According to HSE06 hybrid DFT, AlSb in Cm, No. 8 has a calculated Eg (direct) of 1.42 eV. In the lab, AlSb (F-43m) shows a smallest direct gap of 2.22 eV (single crystal, 300 K, p-type, electroreflectance).
According to G0W0 from r²SCAN (with r²SCAN's spin-orbit coupling added), SrCd2As2 in P-3m1 has a calculated min. direct gap (G0W0, incl. SOC) of 0.90 eV and a calculated G0W0+SOC direct–fundamental gap difference of 0.00 eV.
According to Boltzmann equation in PET-MAD, on a structure that the potential relaxed and DFT didn't, CsSrBiO3 in P213, No. 198 (temperature: 300) has an average phonon linewidth as a percentage of frequency at 300 K from a BTE calculation with a machine learning potential (MLP) of 10.00 %.
At the HSE06 hybrid DFT level, CuAu2VTe4 in P-42m shows a calculated Eg (direct) of 1.03 eV.
At the HSE06 hybrid DFT level, Sm2O3 in Ia-3, No. 206 (remark: 4f levels left out) shows a calculated Eg (direct) of 5.30 eV. As measured, it has a band gap of 5.0 eV (cubic).
At the HSE06 hybrid DFT level, LaInS2 in R-3m, No. 166 shows a calculated Eg (direct) of 2.57 eV and a calculated energy gap including spin-orbit interaction of 1.98 eV.
At the r²SCAN+U level, Sr2Y4Cu2Fe2O13 in C2/c, No. 15 shows a net spin moment of 0.00 Bohr magnetons per atom.
At the r2SCAN meta-GGA level, ScZr3Ru4 in Im-3m, No. 229 shows a V/N of 17.1 Å^3/atom.
At the r²SCAN+rVV10 level, Cs4Mg7Ge6Sb10 in R3c, No. 161 shows a ρ_calc of 4.61 g cm⁻³, an energy relative to the most stable decomposition products of 111 meV/atom and a cohesive energy per atom of 2.86 eV/atom.
At the r²SCAN+U+rVV10 level, Co3Si4O10Cl2 in P-1, No. 2 (remark: the magnetic order is undecided) shows a largest local moment of 2.60 μ_B, a magnetisation μ0M of 0.46 T and an energetic preference for ferromagnetism over the lowest-lying alternative ordering of 0.0 meV per magnetic atom.
At the r2SCAN meta-GGA level, BeB6C in C2/m, No. 12 shows a heat of formation of -0.19 eV/atom.
According to DD-RSH-CAM, 6H-SiC in P63mc has a calculated band-gap energy of 3.14 eV. As measured, it has a band gap of 3.05 eV (6H).